When an O atom (bonded to 1 In, 1 Ga and 1 Zn at 1.87 to 2.09 Å) in a-In–Ga–Zn–O with cation ratio In:Ga:Zn = 3:2:1 (defect-free, quenched sample 6) is calculated with HSE06 on r²SCAN geometries (remark: such values missed their lab check; a learned potential made the glass), the ¹⁷O quadrupolar coupling constant C_Q is 6.32 MHz.
We ran HSE06 on r²SCAN geometries on an O atom (bonded to 1 In, 1 Ga and 2 Zn at 1.88 to 2.13 Å) in a-In–Ga–Zn–O with cation ratio In:Ga:Zn = 1:3:2 (defect-free, quenched sample 6) (remark: such values missed their lab check; a learned potential made the glass) and found that its ¹⁷O quadrupolar coupling constant C_Q is 1.94 MHz.
When an O atom (bonded to 3 Ga; 2.79 Å from the defect) at an O vacancy holding two H (charge 0; as two H on metals; the missing O was bonded to 3 Ga; nearest metals Ga at 1.9 Å, Ga at 2.3 Å, Ga at 2.7 Å, Ga at 3.0 Å and Ga at 3.3 Å) in a-In-Ga-O (cation ratio In:Ga = 1:2) is calculated with DFT (r2SCAN) (remark: such values missed their lab check; a learned potential made the glass; includes a lasting rearrangement of the glass), the ¹⁷O quadrupolar coupling constant C_Q is 5.78 MHz and the electric field gradient asymmetry parameter is 0.41.
When an O atom (bonded to 1 In and 2 Ga; 3.03 Å from the defect) at interstitial H (charge -1; as H on metal; nearest metals Ga at 1.6 Å, Ga at 2.7 Å, Zn at 2.7 Å, Zn at 3.0 Å and Zn at 3.3 Å) in a-In–Ga–Zn–O with cation ratio In:Ga:Zn = 1:2:1 is calculated with DFT (r2SCAN) (remark: such values missed their lab check; a learned potential made the glass; usually not the lowest form at this charge), the ¹⁷O quadrupolar coupling constant C_Q is 5.68 MHz and the electric field gradient asymmetry parameter is 0.60.
When an O atom (bonded to 3 In and 1 Zn; 2.86 Å from the defect) at an O vacancy holding two H (charge 0; as two H on metals; the missing O was bonded to 3 In; nearest metals In at 1.9 Å, In at 2.3 Å, In at 2.4 Å, Zn at 3.2 Å and Zn at 3.3 Å) in a-In-Zn-O (cation ratio In:Zn = 1:1) is calculated with HSE06 on r²SCAN geometries (remark: such values missed their lab check; a learned potential made the glass; includes a lasting rearrangement of the glass), the ¹⁷O quadrupolar coupling constant C_Q is 2.01 MHz.
When an O atom (bonded to 2 In and 2 Zn; 2.90 Å from the defect) at an O vacancy holding two H (charge 0; as two H on metals; the missing O was bonded to 2 In and 2 Zn; nearest metals Zn at 2.1 Å, In at 2.3 Å, In at 2.5 Å, In at 3.0 Å and Zn at 3.3 Å) in a-In-Zn-O (cation ratio In:Zn = 2:1) is calculated with LAK on r²SCAN geometries (remark: such values missed their lab check; a learned potential made the glass; includes a lasting rearrangement of the glass; the sign means little, as η is near 1), the ¹⁷O quadrupolar coupling constant C_Q is 1.40 MHz.
When an O atom (bonded to 1 Ga and 3 Zn; 3.16 Å from the defect) at an O vacancy holding one H (charge +1; as H on metal; the missing O was bonded to 1 In and 2 Zn; nearest metals Zn at 1.8 Å, In at 2.0 Å, Zn at 2.6 Å, Zn at 3.4 Å and Zn at 3.4 Å) in a-In–Ga–Zn–O with cation ratio In:Ga:Zn = 2:1:3 is calculated with DFT (r2SCAN) (remark: such values missed their lab check; a learned potential made the glass), the ¹⁷O quadrupolar coupling constant C_Q is -2.70 MHz and the electric field gradient asymmetry parameter is 0.56.
When an O atom (bonded to 1 Ga and 2 Zn at 1.81 to 1.94 Å) in a-In–Ga–Zn–O with cation ratio In:Ga:Zn = 3:1:1 (defect-free, quenched sample 5) is calculated with DFT (r2SCAN) (remark: such values missed their lab check; a learned potential made the glass), the ¹⁷O quadrupolar coupling constant C_Q is 4.78 MHz and the electric field gradient asymmetry parameter is 0.34.
We ran LAK on r²SCAN geometries on an O atom (bonded to 2 Ga and 1 Zn; 3.55 Å from the defect) at interstitial H (charge +1; as a hydroxyl; nearest metals Ga at 2.3 Å, Zn at 2.3 Å, Ga at 2.4 Å, Ga at 2.5 Å and In at 2.8 Å) in a-In–Ga–Zn–O with cation ratio In:Ga:Zn = 1:4:1 (remark: such values missed their lab check; a learned potential made the glass; the sign means little, as η is near 1) and found that its ¹⁷O quadrupolar coupling constant C_Q is 5.31 MHz.
When an O atom (bonded to 4 Zn; 3.10 Å from the defect) at interstitial H (charge -1; as H on metal; nearest metals Zn at 1.7 Å, In at 2.0 Å, Zn at 2.7 Å, In at 2.8 Å and Zn at 2.9 Å) in amorphous In-Zn oxide (In:Zn = 1:2) is calculated with HSE06 on r²SCAN geometries (remark: such values missed their lab check; a learned potential made the glass; usually not the lowest form at this charge; includes a lasting rearrangement of the glass), the ¹⁷O quadrupolar coupling constant C_Q is -1.36 MHz.
When an O atom (bonded to 4 In; 3.02 Å from the defect) at an O vacancy with one H 3.2 Å away (charge -1; as H on metal; the missing O was bonded to 4 In; the metals nearest to the vacant site are In at 1.8 Å, In at 1.8 Å, In at 2.4 Å, In at 3.8 Å and In at 3.8 Å) in amorphous In-Ga oxide (In:Ga = 3:1) is calculated with LAK on r²SCAN geometries (remark: such values missed their lab check; a learned potential made the glass; metals trap two of the electrons, and in HSE06 such forms are almost never as stable as charge +1), the ¹⁷O quadrupolar coupling constant C_Q is -1.35 MHz.
When an O atom (bonded to 4 In at 2.07 to 2.31 Å) in a-In-Zn-O (cation ratio In:Zn = 5:1) (defect-free, quenched sample 6) is calculated with HSE06 on r²SCAN geometries (remark: such values missed their lab check; a learned potential made the glass), the ¹⁷O quadrupolar coupling constant C_Q is -2.37 MHz.
We ran DFT (r2SCAN) on an O atom (bonded to 1 In, 2 Ga and 1 Zn; 3.85 Å from the defect) at interstitial H (charge -1; as a hydroxyl; nearest metals Zn at 2.4 Å, In at 2.6 Å, In at 2.7 Å, In at 3.0 Å and In at 3.3 Å) in amorphous In-Ga-Zn oxide (In:Ga:Zn = 4:1:1) (remark: such values missed their lab check; a learned potential made the glass; metals trap two of the electrons, and in HSE06 such forms are almost never as stable as charge +1; includes a lasting rearrangement of the glass) and found that its ¹⁷O quadrupolar coupling constant C_Q is 3.21 MHz and its electric field gradient asymmetry parameter is 0.70.
We ran LAK on r²SCAN geometries on an O atom (neighbours Ga at 1.81 Å (which has 4 O), Zn at 1.87 Å (3 O), Zn at 1.93 Å (4 O); 3.08 Å from the defect) at an O vacancy (charge +2; the missing O was bonded to 3 Ga; nearest metals Ga at 1.8 Å, Ga at 2.2 Å, Ga at 2.5 Å, Zn at 2.9 Å and Zn at 3.8 Å) in a-Ga-Zn-O (cation ratio Ga:Zn = 1:1) (remark: such values missed their lab check; a learned potential made the glass; includes a lasting rearrangement of the glass) and found that its ¹⁷O quadrupolar coupling constant C_Q is 4.88 MHz and its electric field gradient asymmetry parameter is 0.67.
We ran HSE06 on r²SCAN geometries on an O atom (bonded to 4 In; 2.62 Å from the defect) at an O vacancy holding one H (charge +1; as H on metal; the missing O was bonded to 4 In; nearest metals In at 2.2 Å, In at 2.2 Å, In at 2.4 Å, In at 2.6 Å and In at 3.6 Å) in amorphous In-Ga oxide (In:Ga = 2:1) (remark: such values missed their lab check; a learned potential made the glass) and found that its ¹⁷O quadrupolar coupling constant C_Q is -1.20 MHz.
When an O atom (bonded to 1 In and 3 Zn; 3.47 Å from the defect) at an O vacancy (charge +2; the missing O was bonded to 4 Zn; nearest metals Zn at 1.5 Å, Zn at 1.9 Å, Zn at 2.8 Å, Zn at 2.9 Å and Zn at 3.0 Å) in a-In-Zn-O (cation ratio In:Zn = 1:3) is calculated with HSE06 on r²SCAN geometries (remark: such values missed their lab check; a learned potential made the glass; includes a lasting rearrangement of the glass), the ¹⁷O quadrupolar coupling constant C_Q is 1.65 MHz.